Simulation summary

At the PBEsol ΔSCF on r²SCAN+rVV10 geometries level, a C atom (bonded to 3 H and N; one of 2 alike) of intact adsorbed 1,3-dimethylimidazol-2-ylidene on Ru(0001) with one hcp-bound O atom per four top-layer Ru atoms (2×2 periodicity) (adsorption density 0.99 nm⁻²) (remark: its lab check passed, but had no case like this; a bond of the surface opens) shows a core-level C 1s binding energy (from the Fermi level, calibrated to one measured line) of 286.10 eV.

According to RPBE//r²SCAN+rVV10, the etch step CCl4(g) → CCl (on 3 Mo) + 3 Cl (each on 3 Mo) (CCl4 breaking its C-Cl bond) on clean Mo(110) surface (1.12 nm² surface cell) (remark: not checked against measurements) has a reaction energy (from the separated reactants to the product) of -7.13 eV.

At the HSE06 on r²SCAN geometries level, an O atom (bonded to 1 Ga and 3 Zn at 1.84 to 2.14 Å) in amorphous form of InGaZnO<sub>4</sub> (sample 3, generated by quenching, no defect introduced) (remark: such values missed their lab check; a learned potential made the glass) shows a quadrupole coupling C_Q of ¹⁷O of -4.06 MHz.

According to HSE06 on r²SCAN geometries, an O atom (bonded to 1 Ga and 3 Zn; 3.19 Å from the defect) at interstitial H (charge +1; as a hydroxyl; nearest metals Zn at 2.5 Å, Zn at 2.7 Å, Zn at 2.8 Å, Ga at 2.8 Å and Ga at 3.1 Å) in amorphous Ga-Zn oxide (Ga:Zn = 1:2) (remark: such values missed their lab check; a learned potential made the glass; includes a lasting rearrangement of the glass; the sign means little, as η is near 1) has a quadrupole coupling C_Q of ¹⁷O of -2.35 MHz.

At the r²SCAN-D4/SMD//B3LYP-D4 level, Si-Si bond cleavage in SiH(SiH<sub>3</sub>)(OH)-SiH<sub>3</sub> (a cluster model of silicon) by F⁻ in aqueous solution (with 3 extra explicit water molecules and 1 M etchant, via an associative route) (remark: this method missed its lab check) shows a Gibbs energy of the reactant complex relative to the separated reactants (25 °C) of 15.6 kJ/mol, a Gibbs energy of the first transition state relative to the separated reactants (Si-F forms, 25 °C) of 41.9 kJ/mol, a Gibbs energy of the first intermediate relative to the separated reactants (adduct, 25 °C) of 34.8 kJ/mol, a Gibbs energy of the second intermediate relative to the separated reactants (with the bond broken and a new group on the center, 25 °C) of 46.0 kJ/mol and a Gibbs energy of the product complex relative to the separated reactants (25 °C) of -60.2 kJ/mol.

According to DFT-HSE06, H_i in a-In-Ga-Zn-O (In:Ga:Zn = 3:1:1) (n = 32 electron-trap sites, E<sub>F</sub> = E<sub>CBM</sub>) (remark: a learned potential made the glass) has a share of sites whose stable charge is +1 of 100 %.

At the r²SCAN+rVV10 level, SiH2(NHtBu)2 adsorbed on fluorinated monoclinic HfO2(-111), with 18.3 F per nm² (adsorbed without dissociation, 0.76/nm²) (remark: not checked against measurements; the surface is metastable, as it has a lower form; a bond of the surface opens) shows an adsorption energy (negative if bound) of -1.14 eV.

According to ωB97M-V/SMD//B3LYP-D4, Si-N bond breaking by H2O, with assistance from H<sub>3</sub>PO<sub>4</sub>, in the water-solvated Si(NH<sub>2</sub>)<sub>3</sub>-N(CH<sub>3</sub>)<sub>2</sub> cluster model of SiCN (with 3 extra explicit water molecules and 1 M etchant, via an associative route) (remark: this method missed its lab check) has a Gibbs energy of the reactant complex relative to the separated reactants (25 °C) of -38.1 kJ/mol, a Gibbs energy of the first transition state relative to the separated reactants (Si-O forms and H transfer, 25 °C) of -10.0 kJ/mol, a Gibbs energy of the first intermediate relative to the separated reactants (adduct, 25 °C) of -91.1 kJ/mol, a Gibbs energy of the second transition state relative to the separated reactants (2 H transfers, 25 °C) of -60.1 kJ/mol, a Gibbs energy of the second intermediate relative to the separated reactants (adduct, 25 °C) of -78.4 kJ/mol and a Gibbs energy of the third transition state relative to the separated reactants (Si-O forms and H transfer, 25 °C) of -37.0 kJ/mol.

At the ωB97X-D3(BJ) level, the transition state of the gas-phase reaction Ru(cymene) + Si(NH2)4 → RuH(NHSi(NH2)3)(cymene) (triplet path; second reactant: a molecular model of an amino group; surface modeled: silicon nitride; cymene: p-cymene) (remark: another of the model's groups binds in the highest saddle, which may lie too low) shows a H-N distance (breaking bond) of 1.49 Å, a H-N Mayer bond order (breaking bond) of 0.35, a Ru-H distance (forming bond) of 1.65 Å, a Ru-H Mayer bond order (forming bond) of 0.60, a Ru-N distance (forming bond) of 2.04 Å and a Ru-N Mayer bond order (forming bond) of 0.58.

At the DFT-r2SCAN level, wurtzite-type ZnO ((0001) film, -2% biaxial strain, single-domain) (remark: not checked against measurements; may be wrong, to judge by measurements) shows a piezoelectric constant d33,f of a clamped film (along its normal) of 3.96 pm/V.

According to DFT-r2SCAN, migration of the As<sub>N</sub>–V<sub>N</sub> pair in rock-salt zirconium mononitride (path: the lowest for long-range travel) (remark: a rival form or path lies close; not checked against measurements) has a migration volume (positive if pressure raises the barrier) of 3.7 Å³, a slope of the migration barrier with tensile biaxial strain in the (001) plane (minimum over orientations) of -372 meV/%, a slope of the migration barrier with tensile biaxial strain in the (001) plane (maximum over orientations) of 42 meV/%, a slope of the migration barrier with tensile strain under uniaxial stress along [100] (minimum over orientations) of -153 meV/% and a slope of the migration barrier with tensile strain under uniaxial stress along [100] (maximum over orientations) of 188 meV/%.

According to r²SCAN on r²SCAN+rVV10 geometries, a Cl atom (bonded to 3 Ir of the surface) of reacted MoOCl4 (split into Cl3MoO (on Ir) and Cl (on Ir)) on bare Ir(111) (coverage 0.98 per nm²) (remark: other products may be lower) has a Bader charge of Cl (ground state) of -0.34 e, a Bader charge of Cl (with the core hole, counting its charge) of 0.02 e and an adsorbate's gain of Bader electrons with the core hole (which overstates the charge transfer) of 0.69.

At the TASK on r²SCAN geometries level, P63mc ZnO containing 1.2×10²¹ cm⁻³ of Lu_Zn substitutional defects (2.78% of Zn sites) (non-SOC calculation, ordered array of neutral impurities, host at its undoped r2SCAN lattice constants) (remark: not checked against measurements) shows a band velocity relative to the undoped band's (corrected for the array's band folding, at the Fermi surface) of 1, a spectral weight kept by the unfolded band (at the Fermi surface) of 98 %, a share of the band on Lu (at the Fermi surface) of 1.3 % and a share of the band on the replaced atom before doping (at the Fermi surface) of 1.2 %.

According to B2GP-PLYP-D3(BJ)//ωB97X-D3(BJ), the gas-phase ion-pair formation e⁻ + SiClI3 → SiI3⁺ + Cl⁻ + e⁻ (remark: not checked against measurements) has a thermochemical threshold energy at 0 K of 7.87 eV.

At the PW6B95-D3(BJ)//ωB97X-D3(BJ) level, the metathesis reaction MoI<sub>4</sub> + Al(CH<sub>3</sub>)<sub>3</sub> → Mo(CH<sub>3</sub>)I<sub>3</sub> + Al(CH<sub>3</sub>)<sub>2</sub>I in the gas phase (remark: not checked against measurements) shows a reaction enthalpy at 298 K of -20.9 kJ/mol.

According to transition-state theory on optB88-vdW//r²SCAN+rVV10, the reaction C2H3O2* + H2O → AcOH + OH* at a full inhibitor layer of acetic acid (bound by AcOH + OH* → C2H3O2* + H2O; 0.7 per nm²) on SiOCH model surface of methylated a-SiO<sub>2</sub> (2.8 Si-CH<sub>3</sub>/nm², 1.4 OH/nm²) (in-plane cell area 1.45 nm², pressure of the gas 10 Pa) (remark: r2SCAN+rVV10 missed its lab check on layers' densities and losses; one patch of a glass that a learned potential made; the slab may have a lower form) has a log10 of the net rate per site in s⁻¹, ignoring competing reactions (150 °C) of -0.4, a log10 of the net rate per site in s⁻¹, ignoring competing reactions (250 °C) of -0.4, a log10 of the net rate per site in s⁻¹, ignoring competing reactions (350 °C) of -0.4 and a log10 of the net rate per site in s⁻¹, ignoring competing reactions (450 °C) of -0.4.